Q: What does r2SCAN meta-GGA give for silicon impurity at the (10-11)[1-210] symmetric tilt boundary in hexagonal close-packed ruthenium (X_Ru substitutional at the GB, distance to GB plane 2.3 Å, one X atom per 0.66 nm²) (remark: this method missed its lab check)?
A: The E_seg relative to a substitutional site in bulk Ru (negative if bound) is -0.13 eV.